crystal & symmetry & theory & result & experiment \\
\hline
Be₂EuP₂ & P-3m1, no. 164 & r2SCAN & net moment 1.40 μB per atom & - \\
monoclinic FeCrO$_4$H$_2$ & P2$_1$, #4 & r2SCAN+U & energy of formation -1.70 eV per atom & - \\
Al2VO4 & Imma & r2SCAN & energy of formation -2.95 eV per atom & - \\
monoclinic LiBH$_4$ & P2$_1$, #4 & r2SCAN & density 0.72 g/cm³; energy above competing phases 19 meV/atom; cohesive energy 3.21 eV/atom & LiBH4 (Pnma): density 660 kg/m³, or 0.66 g/cm³ (298 K) \\